| Formula | Space group | System | Method | Remark | Isotropic ⁹⁵Mo hyperfine coupling a [MHz] | Molybdenum-95 axial hyperfine coupling b (A∥ = a + 2b) [MHz] |
|---|---|---|---|---|---|---|
| rutile tin dioxide | - | point defect Mo_{Sn}, charge +1, spin 1/2, about D2h symmetry, nucleus: Mo with 6 O at 1.94 to 1.99 Å, part of the defect and with the most spin | PBEsol on HSE06 geometries | transition-metal guests' couplings missed their lab check; the orbital term is left out, and may be large | 11.6 | 28.6 |
| bixbyite In2O3 | Ia-3 | Mo on In's site next to interstitial F, charge 0, spin 1, on the In site with 6 O at a mean 2.19 Å, about C1 symmetry, nucleus: Mo with 6 O at 1.96 to 2.17 Å and 1 F at 2.07 Å, part of the defect and with the most spin | r²SCAN on HSE06 geometries | transition-metal guests' couplings missed their lab check; the orbital term is left out, and may be large | 81.3 | -10.2 |